Simulation summary

uranium monoarsenide (UAs) (space group Pm-3m, No. 221), lead-for-arsenic substitution, 1 in 16 by r²SCAN => density of states within about 0.4 eV of the Fermi energy 1.149 states/eV per atom, spin polarization around the Fermi energy 77.19 %, net spin magnetization integrated over the cell 46.86 μB, highest spin moment of any atom 2.820 μB
Y-Ag-Al compound YAgAl (space group P31m, No. 157) by r2SCAN+D3(BJ)-ATM => density of states within about 0.4 eV of the Fermi energy 0.534 states/eV per atom
Nb-Cr-Pt compound NbCrPt<sub>6</sub> (space group P4/mmm, No. 123) by N12 => density of states within about 0.4 eV of the Fermi energy 0.814 states/eV per atom, spin polarization around the Fermi energy 53.87 %, highest spin moment of any atom 3.096 μB
Ba-Al compound Ba<sub>5</sub>Al<sub>6</sub> (space group P-6m2, No. 187), rubidium-for-barium substitution (5-fold site), 1 in 15 by r²SCAN => density of states within about 0.4 eV of the Fermi energy 0.609 states/eV per atom
Ca-Pd-Ag compound Ca<sub>6</sub>Pd<sub>5</sub>Ag (space group Cmmm, No. 65), neutral calcium antisite on the palladium site (site 3 of 3), 36-atom cell by optB88-vdW => density of states within about 0.4 eV of the Fermi energy 0.384 states/eV per atom
Pt<sub>5</sub>S<sub>5</sub>Se<sub>4</sub>Te (space group P3m1, No. 156), neutral sulfur monovacancy (site 5 of 5), 45-atom cell by GFN1-xTB (tight binding) => density of states within about 0.4 eV of the Fermi energy 0.311 states/eV per atom
gadolinium osmium silicide (GdOs<sub>2</sub>Si<sub>2</sub>) (space group I4/mmm, No. 139), cobalt-for-osmium substitution, 1 in 10 by GGA-PBEsol => density of states within about 0.4 eV of the Fermi energy 0.579 states/eV per atom, spin polarization around the Fermi energy -8.11 %, net spin magnetization integrated over the cell 35.18 μB, highest spin moment of any atom 7.005 μB
CSSc<sub>2</sub> (space group R-3m, No. 166), neutral scandium monovacancy, 28-atom cell by r2SCAN+rVV10 => density of states within about 0.4 eV of the Fermi energy 0.378 states/eV per atom
niobium tungsten oxide (NbWO<sub>5</sub>) (space group P4/nmm, No. 129) by GGA-PBEsol => density of states within about 0.4 eV of the Fermi energy 0.282 states/eV per atom
Mo<sub>3</sub>S<sub>4</sub>Te<sub>4</sub>V (space group Pm, No. 6) by WC => density of states within about 0.4 eV of the Fermi energy 0.367 states/eV per atom
BrNb<sub>2</sub>Pt<sub>2</sub>S<sub>7</sub> (space group Cm, No. 8), far pair by rev-vdW-DF2 (remark: doubtful: the average over energy may be far from the value at the Fermi level itself, and can even change the other way) => density of states within about 0.4 eV of the Fermi energy 0.379 states/eV per atom
BLaNPt (space group P4/nmm, No. 129) by GGA-PBEsol => density of states within about 0.4 eV of the Fermi energy 0.302 states/eV per atom
HfPt6Ag (space group P4/mmm), neutral Ag-on-Hf antisite, 32-atom cell by rMS-RPBEl => density of states within about 0.4 eV of the Fermi energy 0.834 states/eV per atom
magnesium copper germanide (Mg<sub>2</sub>Cu<sub>3</sub>Ge) (space group P6<sub>3</sub>/mmc, No. 194) by SCAN+rVV10 => density of states within about 0.4 eV of the Fermi energy 0.205 states/eV per atom
Hf-Fe-Ni compound Hf<sub>6</sub>FeNi (space group C2/m, No. 12) by r²SCAN => density of states within about 0.4 eV of the Fermi energy 0.992 states/eV per atom
Hf<sub>2</sub>S<sub>4</sub>Se<sub>2</sub>Ta (space group P-3m1, No. 164) by optB86b-vdW => density of states within about 0.4 eV of the Fermi energy 0.275 states/eV per atom
Sr-Pd-Ag compound SrPd<sub>4</sub>Ag (space group F-43m, No. 216), cadmium-for-silver substitution, 12.5% Cd by r²SCAN => density of states within about 0.4 eV of the Fermi energy 0.584 states/eV per atom
HfV6P4 (space group P-6m2), neutral V-on-P antisite (9-fold site), 33-atom cell by HSE => density of states within about 0.4 eV of the Fermi energy 0.592 states/eV per atom
Ir2CoNi (space group I4/mmm), Fe substituting for Ni, 1 in 8 by r²SCAN => density of states within about 0.4 eV of the Fermi energy 1.055 states/eV per atom, spin polarization around the Fermi energy 5.65 %, net spin magnetization integrated over the cell 34.94 μB, highest spin moment of any atom 3.114 μB
HfNbSn2S8 (space group P3m1), Bi substituting for Sn (site 2 of 2), 1 in 6 by TM => density of states within about 0.4 eV of the Fermi energy 0.248 states/eV per atom
Y-Pt-Zn-Ga compound Y<sub>2</sub>Pt<sub>3</sub>ZnGa<sub>4</sub> (space group C222, No. 21), nickel-for-platinum substitution (4-fold site), 1 in 9 by MS-PBEl => density of states within about 0.4 eV of the Fermi energy 0.480 states/eV per atom
B2 CoFe (space group Pm-3m, No. 221), ruthenium-for-cobalt substitution, 1 in 16 by GGA-PBEsol => density of states within about 0.4 eV of the Fermi energy 0.848 states/eV per atom, spin polarization around the Fermi energy -59.50 %, highest spin moment of any atom 2.779 μB
manganese cobalt germanide (MnCo<sub>2</sub>Ge) (space group Fm-3m, No. 225), iridium-for-manganese substitution, 25% Ir by HSE => density of states within about 0.4 eV of the Fermi energy 0.269 states/eV per atom, spin polarization around the Fermi energy -3.71 %, net spin magnetization integrated over the cell 22 μB, highest spin moment of any atom 3.772 μB
Pt-Ag compound Pt<sub>5</sub>Ag<sub>3</sub> (space group Cm, No. 8) by r²SCAN => density of states within about 0.4 eV of the Fermi energy 0.708 states/eV per atom